Computed values

Q: What does AM05 give for tetragonal intermetallic Sc₃Ag₂Zn in P4/mmm?
A: The density of states N(E) averaged over approximately EF ± 0.2 eV is 0.882 states/eV per atom.

Q: What does PET-OMat-S (machine-learned potential) give for tetragonal ZrRu₂Si₂ (zirconium ruthenium silicide) in I4/mmm?
A: The K0 is 186 GPa.

Task: estimate the HSE result for YCuMnGe2 in I-4m2 (+1.5% uniaxial strain along [110], other dimensions held) (remark: without LO-TO splitting).
Answer: maximum zone-center phonon frequency (no LO-TO splitting) 254 cm⁻¹

Q: What does GGA-PBEsol give for monoclinic ZrSrP₂O₈ in C2/m (on the lattice of BaZrP2O8) (remark: without LO-TO splitting)?
A: The maximum zone-center phonon frequency (no LO-TO splitting) is 1156 cm⁻¹.

Q: What does r²SCAN give for orthorhombic gallium vanadate in Cmcm (remark: without LO-TO splitting)?
A: The maximum zone-center phonon frequency (no LO-TO splitting) is 963 cm⁻¹.

Q: What does r²SCAN give for Ag3TaSe2Te2 in Cmm2?
A: The formation enthalpy is -0.4 eV per atom.

Task: estimate the HSE result for monoclinic AgBiO₂ (silver bismuth oxide) in P2₁/m (remark: doubtful: it includes the strain energy of another functional's geometry).
Answer: ΔE relative to C2/m -16.93 meV/atom

Task: estimate the r2SCAN+D3(BJ) result for monoclinic Ga₂Al₄N₃P₃ in Cm.
Answer: highest zone-center phonon frequency of the computed cell 676.2 cm⁻¹ and energy of mixing ΔE_mix (reference states: Al₂NP and Ga₂NP, both in space group R3m) -2.432 meV/atom

Task: estimate the revTPSS result for LiMgCuSn in F-43m.
Answer: formation enthalpy -0.3 eV per atom

When unstrained NbAl3 (phase not stated) is measured, the band gap is 0 eV (metallic, no gap).
Task: estimate the r²SCAN result for D022 NbAl3 in I4/mmm (-1% uniaxial strain along [100]).
Answer: theoretical Eg 0.0 eV

Q: What does rev-vdW-DF2 give for tetragonal copper aluminum diselenide in P4₂/m (remark: doubtful: it includes the strain energy of another functional's geometry)?
A: The formation enthalpy is -0.5 eV per atom.

Q: What does SevenNet-l3i5 (machine-learned potential) give for hexagonal NbB₄ (niobium boride) in P6₃/mmc?
A: The Voigt–Reuss–Hill shear modulus is 127.2 GPa, the Young's modulus E in the Hill approximation is 326.9 GPa, the C11 is 382.4 GPa, the C12 is 110.0 GPa, the C13 is 164.5 GPa and the C33 is 793.0 GPa.

Task: estimate the r²SCAN result for BaAgZn2Ga in Imm2 (at 4 GPa) (remark: without LO-TO splitting).
Answer: maximum zone-center phonon frequency (no LO-TO splitting) 191 cm⁻¹

Task: estimate the optPBE-vdW result for HfVTa4Nb4 in P-1.
Answer: formation enthalpy 0.0 eV per atom

Task: estimate the MS0 result for Tl2CdPbBr6 in R3.
Answer: mh* (harmonic average over directions) 0.949 m₀

Q: What does AFQMC give for orthorhombic AlBN₂ in Pmn2₁?
A: The cohesive energy is 5.995 eV per atom.